ZrVZn (space group Imma, orthorhombic)
functional: PET-OMat-S (machine-learned potential)
Debye temperature ΘD from the average sound velocity: 375.9 K